Computed values

Calculations on the ligand transfer F* + B(CH3)3 → CH3* + BF(CH3)2, which hands CH3 to a top Zn atom (originally bonded to 5 F) on (110) ZnF$_2$ surface (periodic surface cell, 1.65 nm² in area) with r2SCAN+rVV10 yield a C-Zn separation at the saddle point (bond formed in the reaction) of 2.04 Å, a B-F separation at the saddle point (bond formed in the reaction) of 1.54 Å, a boron-carbon distance in the transition-state geometry, for the bond that breaks of 2.03 Å, a F–Zn distance at the saddle point, shorter of two bonds broken by the reaction of 2.24 Å, a F-Zn interatomic distance at the saddle point, longer of two bonds the reaction breaks of 2.25 Å and a lower bound on ν‡, the imaginary frequency at the saddle point of 373 cm-1.